Calculated properties

formula; symmetry; case; theory; result
orthorhombic Cd2HgTe3; Cmc21, #36; -; r²SCAN; V/N 35.4 Å3/atom
orthorhombic Ba2In5Al3; C222, #21; Sn dopant on an Al site (Sn_{Al}) (5-fold site), 1 in 9; r²SCAN; electronic DOS in a window of about ±0.4 eV centered on the Fermi energy 0.280 states/eV per atom
(110) orthorhombic ScHfGe4 surface; Amm2, #38; 8.0 Å film; HSE06; vacuum work function 4.22 eV
(001) orthorhombic MnAu5Cu6 surface; Immm, #71; 5.9 Å film; PBEsol; net magnetization 0.34 μB per atom